DFT results

DFT (r2SCAN) run on InAs [F-43m], in compression along [110], other stresses relaxed finished: length of the most stretched In–As bond at 10% compressive strain = 2.630 Å, length of the most stretched In–As bond at 12% compressive strain = 2.626 Å